We ran WC on ordered Ge0.25Si0.75O2 [No. 10] and found that its computed max. energy gap near E_F is 3.829 eV and its computed HOMO-LUMO gap is 3.829 eV.

When a neutral Se vacancy (next to 3 Cr) in MoCrS2Se2 [No. 156] (24-atom host supercell, chemical potentials taken from the elemental phases) is calculated with rev-vdW-DF2 (remark: doubtful), the formation enthalpy is 1.93 eV.

We ran LDA on Mg6CdHgF16 [C2/m] (remark: doubtful: it includes the strain energy of another functional's geometry) and found that its alloy formation enthalpy from the P2/m parent compounds Mg3CdF8 and Mg3HgF8 is 1.000 meV per atom.

When a (0001)-oriented beta-molybdenum disilicide surface [No. 180] (t_film = 8.8 Å) is calculated with vdW-DF-C09, the work function is 4.22 eV. As measured, MoSi2 (I4/mmm) has a work function of 4.5 eV.